Computed values

[r²SCAN molecular dynamics] bare (101̄0)-oriented GaN surface, recoil ejection of N from the surface, PKA: outermost N with 3 N–Ga bonds to the surface, E_PKA = 8.135 eV, direction: outward normal, cell: 0.99 nm², temperature: 0 K, one trajectory: kinetic energy of the N along the normal (at 68.63 fs) = 0.54 eV, kinetic energy of the N along the normal (at 87.64 fs) = 0.39 eV